Calculated properties

crystal; space group; system; theory; result
rubidium copper telluride RbCuTe3; C2/c; (001)-oriented surface, 15.4 Å film; vdW-DF3-opt2; density of states within about 0.2 eV of the Fermi energy 0.400 states/eV per atom
lanthanum nickel gallium boride LaNi3GaB; P-31m; neutral vacant lanthanum site (Va(La)) (next to 6 B, 2 La and 12 Ni), 36-atom cell; optB86b-vdW; density of states within about 0.4 eV of the Fermi energy 0.491 states/eV per atom